Computed values

When Li2MnCl5 (Cm) is calculated with hybrid DFT (HSE06), the calculated direct gap E<sub>g</sub>^dir is 2.53 eV. We ran r2SCAN+rVV10 on C<sub>21</sub>H<sub>14</sub>F<sub>2</sub>O<sub>2</sub> (P-1) and found that its calculated direct gap E<sub>g</sub>^dir is 2.44 eV. When BaCaSi (P4/nmm) is calculated with hybrid DFT (HSE06), the calculated direct gap E<sub>g</sub>^dir is 0.46 eV, the calculated band gap with SOC is 0.43 eV and the calculated smallest same-k valence-to-conduction gap with SOC is 0.43 eV. When UMoO6 (P21/c, #14) is calculated with hybrid DFT (HSE06), the calculated direct gap E<sub>g</sub>^dir is 4.24 eV, the calculated band gap with SOC is 3.97 eV and the calculated smallest same-k valence-to-conduction gap with SOC is 4.00 eV. We ran hybrid DFT (HSE06) on Sm<sub>2</sub>Co(SO<sub>4</sub>)<sub>2</sub>(TeO<sub>3</sub>)<sub>2</sub> (P-1) (remark: 4f levels left out) and found that its calculated direct gap E<sub>g</sub>^dir is 4.76 eV and its calculated band gap with SOC is 4.68 eV. We ran DFT (r2SCAN) on PrOsH<sub>5</sub> (Cmcm) (remark: 4f levels left out) and found that its calculated direct gap E<sub>g</sub>^dir is 1.76 eV, its calculated band gap with SOC is 1.63 eV and its calculated smallest same-k valence-to-conduction gap with SOC is 1.68 eV. We ran hybrid DFT (HSE06) on Rb<sub>2</sub>CeAcSe<sub>4</sub> (P2/m) and found that its calculated direct gap E<sub>g</sub>^dir is 3.15 eV. When Na<sub>2</sub>TlPaTe<sub>4</sub> (P2/m) is calculated with hybrid DFT (HSE06), the calculated direct gap E<sub>g</sub>^dir is 1.31 eV, the calculated band gap with SOC is 0.78 eV and the calculated smallest same-k valence-to-conduction gap with SOC is 1.08 eV.